Crystal  Space group  Functional  Result
Sn₃ZnO₄  Amm2  r²SCAN+D3(BJ)  electron effective mass 0.35 m_e
SrMgAg₂In₂  P3̄m1  GGA-PBEsol  volume 24.1 Å³/atom